Calculated properties

[r2SCAN+rVV10] monoclinic RaHCl3 (P21/c): Bader partial charge averaged over Ra sites = 1.66 e, Bader partial charge averaged over H sites = 0.41 e, Bader partial charge averaged over Cl sites = -0.69 e
[DFT (r2SCAN)] monoclinic Sn2Ga2Ca3 (C2/m): Bader partial charge averaged over Ca sites = 1.37 e, Bader partial charge averaged over Ga sites = -0.77 e, Bader partial charge averaged over Sn sites = -1.29 e
[DFT (r2SCAN)] monoclinic ZnK2P4O12 (Cc): Bader partial charge averaged over K sites = 0.90 e, Bader partial charge averaged over Zn sites = 1.49 e, Bader partial charge averaged over P sites = 3.87 e, Bader partial charge averaged over O sites = -1.56 e
[r2SCAN+rVV10] rhombohedral ZrSrSb2 (R-3m): Bader partial charge averaged over Sr sites = 1.37 e, Bader partial charge averaged over Zr sites = 1.61 e, Bader partial charge averaged over Sb sites = -1.49 e